Calculated properties

Compound	Symmetry	Case	Theory	Remark	Result
SnZrHfSe₆	P312, no. 149	-	HSE06+D3(BJ)	-	calculated minimum direct band gap 0.570 eV
SnAlNaO₄	I4̄, no. 82	-	DFT-HSE06	doubtful	harmonic mean of the directional hole effective masses 4.503 m0
Ti₂CuCo	Imm2, no. 44	on the lattice of CoCuAl2	MACE-MPA-0 (machine-learned potential)	doubtful: it relaxed to a cell whose proportions differ from the given one's by over 8%	lowest optical-branch frequency at the BZ center (negative for an imaginary mode) 97.03 1/cm
AlKRbF₅	Pmmm, no. 47	-	SevenNet-0 (machine-learned potential)	-	shear modulus (VRH average) 14.57 GPa; Hill Young's modulus EH 36.86 GPa; isotropic Poisson ratio (VRH) 0.265; longitudinal sound velocity vl (polycrystalline) 4.003 km s⁻¹; polycrystalline transverse sound velocity 2.263 km s⁻¹; θD^el 286.0 K
Li4CaAs2	R-3m	-	DFT-HSE06	-	calculated electronic band gap 1.56 eV
InGa5As3Sb3	P3m1	+0.8% biaxial strain in the (0001) plane	r2SCAN50	-	calculated minimum direct band gap 2.319 eV; strain energy per atom 1.747 meV atom⁻¹; average in-plane stress (tensile positive) 1.315 GPa
Ni₅Co	P4/mmm, no. 123	-	DFT (LDA)	-	density of states within about 0.2 eV of the Fermi energy 1.444 states/eV per atom; spin polarisation near the Fermi level -75.93 %; largest atomic spin magnetic moment 1.645 μB
Ba2Sn3O8	C2/m	-0.75% biaxial strain in the (001) plane	DFT-r2SCAN	-	lowest optical-branch frequency at the BZ center (negative for an imaginary mode) 92.80 1/cm